Computed values

the aqueous equilibrium [TaO(OH)4(H2O)]⁻ + HF ⇌ [TaF(OH)5]⁻ + H2O
functional: ωB97M-V/SMD//B3LYP-D4 with 12 explicit outer waters
remark: not checked against measurements, and ωB97M-V/SMD's mean absolute error on binding constants is 1.8 log units
log Keq at 25 °C: 7.1
ΔG° of reaction at 25 °C: -40.3 kJ mol⁻¹

hydrogenated amorphous silicon carbonitride (SiCN:H) with 39% H (modelled as Si36N22C28H54), reaction Si-C + CH3OH → Si-OCH3 + H-C of one molecule with one Si-C bond, at one 1.92 Å bond picked for a low transition state, with the attacked Si bonded to 2 N and 2 C, and the leaving C to 1 H and 3 Si at angles of 93°, 102° and 146° to the bond
functional: transition-state theory on r2SCAN+rVV10
remark: not checked against measurements; the glass is a bond-switching model; no tunnelling or back reaction
log10(A/s⁻¹) at 25 °C (ZPE term included in A): 12.9
log10 of the reaction rate constant k in s⁻¹ at 400 °C, starting from the molecular precursor state beside the bond: 4.8
log₁₀ k_eff (effective rate per bond in s⁻¹, equilibrium with 1 bar gas, 400 °C): 2.2
log10(A/s⁻¹) at 400 °C (ZPE term included in A): 11.8
log10 of the reaction rate constant k in s⁻¹ at 900 °C, starting from the molecular precursor state beside the bond: 7.5
log₁₀ k_eff (effective rate per bond in s⁻¹, equilibrium with 1 bar gas, 900 °C): 3.4

aminated monoclinic HfO2(001), with 3.8 bridging NH2 and 3.8 bridging OH per nm², after adsorbing 5.7 HF per nm², 1.05 nm² cell
functional: r2SCAN+rVV10
remark: a rebuilt layer, which a real surface needn't reach; the starting surface has a lower form
Bader charge state (average net charge) of newly added H attached to 1 N: 0.39 e
average H–N distance for added H with 1 bonded N neighbours: 1.015 Å

clean W(110), reaction Hf(NMe2)4 → C8H23HfN4* + H* (by C-H scission; Hf(NMe2)4 = tetrakis(dimethylamido)hafnium) at a full inhibitor layer of chlorotrimethylsilane (bound by SiMe3Cl → SiC3H9* + Cl*; 2.0 per nm²), less one molecule per cell,, cell footprint 1.48 nm², gas pressure set to 10 Pa
functional: transition-state theory on rev-vdW-DF2//r2SCAN+rVV10
remark: not checked against measurements; an unconfirmed saddle; the inhibitors move aside, over an unknown barrier; with estimated vibrations
kB T² d ln k/dT for the reaction from the adsorbed state at 250 °C: 0.38 eV
log10 k_fwd (k_fwd in s⁻¹, adsorbed reactant) at 250 °C: 9.4
log10(k_rev/s⁻¹) at 250 °C: 6.3
log10 of the reaction probability per surface collision at 250 °C: 0.0

TiSi₂ (space group Fddd, No. 70), migration of the Br interstitial, HBr and H₂ both at 1 bar, dilute solution assumed and compound formation excluded, fastest-direction component, along [001] with a the short axis and c the long axis, host Si pushed off its site and replaced by Br in the equilibrium geometry
functional: RPBE + harmonic transition-state theory on rescaled r2SCAN geometries and vibrations
remark: not checked against measurements; the small cell strains the saddle, raising its energy
common logarithm of the permeability coefficient in atoms per metre per second at 100 °C: -76.3
common logarithm of the permeability coefficient in atoms per metre per second at 400 °C: -34.8
common logarithm of the permeability coefficient in atoms per metre per second at 800 °C: -15.5

Ruddlesden-Popper phase Sr₄Ti₃O₁₀, (001) film clamped to the lattice of SrMoO3, space group Aea2, the ideal Ruddlesden-Popper cell's axes a ≤ b, single domain at 0 K and fixed strain
functional: PBEsol
remark: the same calculation in r2SCAN+rVV10 missed its lab check; the cell is polar, so this may be a frozen ferroelectric's response
through-thickness large-signal dielectric constant κ for a ±1 MV/cm field swing: 31.8
field-induced polarization perpendicular to the film at 1 MV/cm: 2.73 μC/cm²
electrostatic energy density stored at 1 MV/cm along the film normal: 1.36 J/cm³

bare Cu(110) following iodine adsorption, 1.4 × 10¹⁴ cm⁻² I added, reaction HI(g) → I(surface) + 1/2 H2(g), 0.72 nm^2 surface supercell
functional: rev-vdW-DF2//r2SCAN+rVV10
remark: r2SCAN+rVV10 missed its lab check
mean energy change of the reaction on going from zero to this coverage: -1.90 eV

aqueous Si(OH)₂F-OSi(OH)₃ + H₃PO₄ reaction (Si–O cleavage, SiO₂ cluster model), associative alternative to the lowest reaction path identified, at 1 M etchant with 3 more explicit waters
functional: r2SCAN-D4/SMD//B3LYP-D4
remark: this method missed its lab check
Gibbs energy of activation at 25 °C taken as the largest increase from the reactants or any preceding minimum: 49.1 kJ mol⁻¹

bare Si(100), with buckled dimers (p(2×2)) versus dried amorphous SiO2, with strained, exposed Si and 1.4 free OH per nm², initial uptake of SiH4 with no inhibitor, 10 Pa precursor partial pressure
functional: transition-state theory on HSE06-D3(BJ)//r2SCAN+rVV10 (no better than guessing on published processes)
remark: r2SCAN+rVV10 missed its lab check on sticking probabilities; first steps on ideal surfaces, not a film's selectivity; one patch of a glass that a learned potential made; the limits are for a further step that takes 1 s or no time; the slab has a lower form; this approach missed its lab check on selectivity
log10[r_uptake(bare Si)/r_uptake(dried SiO₂)] at 400 °C (lower bound): 2.4
log10[r_uptake(bare Si)/r_uptake(dried SiO₂)] at 500 °C (lower bound): 2.0
log10[r_uptake(bare Si)/r_uptake(dried SiO₂)] at 600 °C (lower bound): 1.0
upper bound on log10 of the uptake rate ratio of bare Si to dried SiO₂ at 400 °C: 4.3
upper bound on log10 of the uptake rate ratio of bare Si to dried SiO₂ at 500 °C: 5.4
upper bound on log10 of the uptake rate ratio of bare Si to dried SiO₂ at 600 °C: 5.4

SiH2(NHtBu)2 adsorbed on Si(100)-(2×1), with one H on each dimer atom, molecular adsorption, coverage 0.42 nm⁻²
functional: rev-vdW-DF2//r2SCAN+rVV10
remark: not checked against measurements
adsorption energy E_ads (negative = exothermic): -0.51 eV

system of two uncharged Tc atoms in free space, lowest unrestricted SCF solution located
functional: scalar-relativistic LDA
remark: unlike r2SCAN's
net number of unpaired spins at a separation of 0.4 Å: 0.00
net number of unpaired spins at a separation of 0.45 Å: 2
net number of unpaired spins at a separation of 0.6 Å: 2
net number of unpaired spins at a separation of 0.7 Å: 2
net number of unpaired spins at a separation of 1.1 Å: 2
net number of unpaired spins at a separation of 2 Å: 2

Re₂N (space group P6₃/mmc, No. 194), r2SCAN-optimized geometry
functional: r2SCAN with spin–orbit coupling + Boltzmann transport with a constant mean free path
remark: not checked against measurements
orbital contribution to the transverse MR ratio (3-axis avg., B·λ = 100 T·nm): 1.3 %
orbital contribution to the transverse MR ratio (3-axis avg., B·λ = 1000 T·nm): 34 %
longitudinal orbital MR ratio [ρ(B) − ρ(0)]/ρ(0) at Bℓ = 100 T nm, three-axis mean: 0.15 %
longitudinal orbital MR ratio [ρ(B) − ρ(0)]/ρ(0) at Bℓ = 1000 T nm, three-axis mean: 2.1 %

Ti(C₆H₆)(NH₃)* dissociation into Ti(C₆H₆)* and NH₃* on the N/Ti-terminated TiN(100) surface
functional: r2SCAN+rVV10//rev-vdW-DF2
remark: the same calculation in rev-vdW-DF2 missed its lab check; the saddle has no imaginary mode on a rigid slab
barrier height from the adsorbed reactant to the transition state: 0.26 eV

NCO⁻ formation from ScCl₂(NCO) by gas-phase DEA with loss of neutral ScCl₂
functional: B2GP-PLYP-D3(BJ)//ωB97X-D3(BJ)
remark: not checked against measurements
thermochemical threshold at 0 K: 1.92 eV

F_O in low-density a-InGaZnO₄ (4.75 g/cm³), first coordination shell of the O site before defect formation: Ga 1.88 Å, Zn 2.01 Å, In 2.26 Å, In 2.45 Å
functional: DD-PBE0
remark: a learned potential made the glass; not checked against measurements; one site in one model
transition level (-1/+1) below Ec: 0.50 eV

decomposition of adsorbed Mo(N(CH₃)₂)(NH₃) to adsorbed Mo(NH₃) and N(CH₃)₂ on the (001) surface of β-Mo₂N terminated by molybdenum and nitrogen
functional: harmonic transition-state theory on optB88-vdW//rev-vdW-DF2
remark: the same calculation in rev-vdW-DF2 missed its lab check on barriers
log10 k_fwd (s⁻¹) at 200 °C: 5.2
log10 k_fwd (s⁻¹) at 300 °C: 6.8
log10 k_fwd (s⁻¹) at 400 °C: 7.9
lg(k_rev/s⁻¹) at 300 °C, site-normalised, unit coverages: 10.1